First-principles data

formula & case & theory & remark & result \\
\hline
reaction Ti(N(CH3)2)2Cl2* → Ti(CH3NCH2)(N(CH3)2)Cl2* + H* on Al-terminated Al3Ti(110) precovered with 7.1 CH3 per nm² & A = 1.4 nm² & rev-vdW-DF2 & this method missed its lab check on clean surfaces' barriers; the layer has a lower arrangement that the search missed; the program warned about an electronic state; the search may have missed a lower arrangement of the layer; the layer is metastable & apparent activation barrier, referenced to the gas-phase reactant 1.41 eV \\
five-coordinate site of FeF$_{3}$(01$\bar{1}$2) & reaction Fe* + F* + SiCl4(g) → FeCl* + SiFCl3(g) at a top Fe atom (originally bonded to 5 F), cell area 1.33 nm² & ωB97M-V//r²SCAN+rVV10 & not checked against measurements; a state may be metastable & reaction energy of the ligand uptake step -0.61 eV \\
Si3Ge (P-4m2) with As on 1.04% of the Si sites (3.8×10²⁰ cm⁻³) & ordered alloy, periodic array of neutral dopants, site beside 2 Si and 2 Ge, at the undoped r2SCAN lattice, site symmetry mm2, no spin-orbit coupling & DFT-r2SCAN & not checked against measurements; another form is close in energy, and other methods may prefer it & energy of the conduction valley at 0.33 along Γ→Z above the CBM, undoped host 0.189 eV; change upon doping in the energy offset from the CBM of the conduction valley at fractional position 0.33 on the path from Γ to Z -0.010 eV \\
Ge(OH)$_{3}$-GeH$_{3}$ + H2O + H$_{3}$O⁺ in water, Ge-Ge bond cleavage by acid hydrolysis (cluster model of germanium) & explicit solvation by 3 further H2O, 1 mol dm⁻³ etchant, by an associative mechanism & LC-ωPBE-D3(BJ)/SMD//B3LYP-D4 & this method missed its lab check; in ωB97M-V/SMD it lies below a neighboring minimum, so is no barrier from that side; probably too high, as the hydronium must stay beside the bond & ΔG(separated reactants → TS3) at 25 °C with 2 H transfers in TS3 197.5 kJ/mol \\